First-principles data

DFT (r2SCAN) gives the (10-13) surface of LuHgIn (P63mc) a surface energy per unit area of 1.09 J/m^2.